MoWNb2S4Se4 (space group Pmm2) was studied in rVV10 (remark: doubtful: the cell and its end members may not have kept one structure), where its E_mix (ref. MoNbS2Se2 and WNbS2Se2, both P-6m2) equals -0.808 meV/atom.